Crystal  Symmetry  Theory  V/N [Å3/atom]
MgZnW2O8  P2, monoclinic  PET-OMAD-S+D3(BJ) (machine-learned potential)  10.8